We ran r2SCAN+rVV10 with HSE06 band edges on cubic NaF(100)/tetragonal AlGaAs2(112) [zincblende (110)] and found that its valence offset (film less substrate) is -5.05 eV and its conduction offset (film less substrate) is 2.03 eV.
When λ-NdBO3(011)/hexagonal MoS2(0001) is calculated with r2SCAN+rVV10 with HSE06 band edges (remark: 4f levels left out), the valence offset (film less substrate) is -0.116 eV and the conduction offset (film less substrate) is 4.86 eV.
We ran r2SCAN+rVV10 on a rhombohedral Ni3C(01-12)/hexagonal Li3As(0001) stack (remark: this method failed a lab check: work of separation) and found that its work of separation is 1.88 J/m².
We ran r2SCAN+rVV10 on a cubic GaP(110)/tetragonal CuInS2(110) stack and found that its work of separation is 1.64 J/m², its shortest distance across is 2.24 Å and its interface dipole is 0.00804 eV.
When a film of cubic ScAl3(111) on cubic CaF2(111) is calculated with r2SCAN+rVV10 with HSE06 band edges (remark: this method failed a lab check: a barrier's change between two metals on one substrate), the electron barrier is 2.84 eV and the hole barrier is 6.65 eV.
We ran r2SCAN+rVV10 with HSE06 band edges on F-43m ZnSe(110) on I41/a SrAu2O4(110) and found that its valence offset (film less substrate) is 1.46 eV and its conduction offset (film less substrate) is 0.673 eV.
When the interface of β-(Al0.125Ga0.875)2O3 with β-AlIn0.25Ga0.75O3, pseudomorphic on β-(Al0.125Ga0.875)2O3(010) is calculated with a dielectric-dependent hybrid+SOC, the electron barrier from the first layer into the second is 0.357 eV, the calculated first layer's gap is 5.31 eV and the calculated second layer's gap is 5.80 eV.
We ran r2SCAN+rVV10 with HSE06 band edges on P-3m1 PdTe2(0001) on P63/mmc MoTe2(0001) (remark: this method failed a lab check: a barrier's change between two metals on one substrate) and found that its electron barrier is 0.613 eV and its hole barrier is 0.596 eV.
We ran HSE06+SOC on In0.3125Ga0.6875As0.75Sb0.25/In0.125Al0.75Ga0.125As0.625Sb0.375 on In0.25Al0.75As0.75Sb0.25(001) and found that its electron barrier from the first layer into the second is 0.776 eV, its hole barrier from the first layer into the second is 0.259 eV and its calculated second layer's gap is 1.53 eV.
We ran HSE06+SOC on GaAs0.5Sb0.5/AlAs on In0.05Ga0.95As(001) and found that its electron barrier from the first layer into the second is -0.115 eV, its hole barrier from the first layer into the second is 1.23 eV, its calculated first layer's gap is 0.863 eV and its calculated second layer's gap is 1.98 eV.
When a hexagonal Co(10-11)/perovskite CaSnO3(001) stack is calculated with r2SCAN+rVV10, the shortest distance across is 1.95 Å and the interface dipole is 0.837 eV.
When F-43m ZnS(100) on I41/a SrWO4(001) is calculated with r2SCAN+rVV10 with HSE06 band edges, the valence offset (film less substrate) is 2.91 eV and the conduction offset (film less substrate) is 0.360 eV.